With TASK, we obtain for a V_O–NH complex near the o-Hf0.5Zr0.5O2(100)/a-SiO2 interface (0.3 Å beyond interface 1, inside orthorhombic Hf0.5Zr0.5O2) (remark: one site in one model; the same calculation in HSE06 missed its lab check) an Et − EV (0/-1, o-Hf0.5Zr0.5O2) of 5.01 eV.
Calculations on V_O near the orthorhombic Hf0.5Zr0.5O2(100)/amorphous Al2O3 interface (3.3 Å from interface 1 on the o-Hf0.5Zr0.5O2 side, site with 1 Hf and 2 Zr neighbours) with TASK (remark: one site in one model; the same calculation in HSE06 missed its lab check) yield an Et − EV (+2/+1, o-Hf0.5Zr0.5O2) of 3.35 eV, an Et − EV (+1/0, o-Hf0.5Zr0.5O2) of 3.89 eV and an Et − EV (0/-2, o-Hf0.5Zr0.5O2) of 4.84 eV.